At the DFT (PBEsol) level, Cd4HgZnSe6 (P3m1) shows a volume of 27.3 Å3/atom.